DFT results

formula; space group; theory; remark; result; experimental value
orthorhombic Zn(H2PO2)2 (zinc hypophosphite); Pmma, No. 51; r²SCAN and r²SCAN+rVV10; -; "electronic permittivity 2.69; ionic permittivity 2.50; refractive index 1.64; birefringence 0.010; reflectance below the gap 0.059; electronic polarisability 10.6 Å³ per formula unit"; -
β-dicalcium silicate; P21/c, No. 14; r2SCAN; -; "electronic permittivity 3.10; ionic permittivity 8.93; refractive index 1.76; birefringence 0.027; reflectance below the gap 0.076; electronic polarisability 8.43 Å³ per formula unit"; refractive index = 1.715 (β (larnite), at 589 nm), size of the birefringence = 0.016 (β)
orthorhombic Sr4TaVO8; Cmmm, No. 65; HSE06; -; "electronic permittivity 4.00; refractive index 2.00; birefringence 0.024; reflectance below the gap 0.111; electronic polarisability 23.5 Å³ per formula unit"; -
orthorhombic EuHgSnS4; Ama2, No. 40; PBEsol+U; -; "electronic permittivity 7.04; ionic permittivity 7.37; refractive index 2.65; birefringence 0.448; reflectance below the gap 0.205; electronic polarisability 27.9 Å³ per formula unit"; -
orthorhombic Ga2Te5 (digallium pentatelluride); Cmc21, No. 36; r²SCAN and r²SCAN+rVV10; -; "electronic permittivity 13.0; ionic permittivity 24.6; refractive index 3.60; birefringence 1.052; reflectance below the gap 0.320; electronic polarisability 43.3 Å³ per formula unit"; -
Be3Al2Si6O18; P6/mcc; r2SCAN; -; "electronic permittivity 2.42; ionic permittivity 2.84; refractive index 1.56; birefringence 0.002; reflectance below the gap 0.047; electronic polarisability 26.0 Å³ per formula unit"; refractive index = 1.582 (beryl, at 589 nm, single value for birefringent mineral), size of the birefringence = 0.006 (beryl, single crystal, at 589 nm)
rhombohedral LaY3(BO3)4; R32, No. 155; r2SCAN; has imaginary modes; "electronic permittivity 3.18; refractive index 1.78; birefringence 0.080; reflectance below the gap 0.079; electronic polarisability 25.5 Å³ per formula unit; highest polar longitudinal frequency 1392 cm-1"; -
Sr2SnO4; Cmce; HSE06; -; "electronic permittivity 3.49; refractive index 1.87; birefringence 0.018; reflectance below the gap 0.092; electronic polarisability 11.3 Å³ per formula unit"; -
tetragonal Ti3Pt4Sb4; I-42m, No. 121; r2SCAN; -; "electronic permittivity 17.8; ionic permittivity 3.70; refractive index 4.22; birefringence 0.091; reflectance below the gap 0.381; electronic polarisability 47.6 Å³ per formula unit"; -
Al9CrO12(BO3)2; P1; r²SCAN+U and HSE06; -; "electronic permittivity 2.65; ionic permittivity 3.72; refractive index 1.63; birefringence 0.038; reflectance below the gap 0.057; electronic polarisability 28.1 Å³ per formula unit"; -
YBiOS2; P4/nmm; r²SCAN and r²SCAN+rVV10; -; "electronic permittivity 12.1; ionic permittivity 89.7; refractive index 3.49; birefringence 1.309; reflectance below the gap 0.307; electronic polarisability 20.0 Å³ per formula unit"; -
rhombohedral Ba(BF4)2 (barium tetrafluoroborate); R-3m, No. 166; HSE06; -; "electronic permittivity 1.96; refractive index 1.40; birefringence 0.015; reflectance below the gap 0.028; electronic polarisability 8.10 Å³ per formula unit"; -